r2SCAN gives an added chlorine atom in amorphous Ti35Si22N43 (in the deepest energy well of each simulation box, averaged over boxes) (remark: a most stable site has a host atom moved to another place, and a lower one may have been missed; a learned potential made the glass) a distance from Cl to the nearest host atom of 2.42 Å and a coordination number of Cl of 6.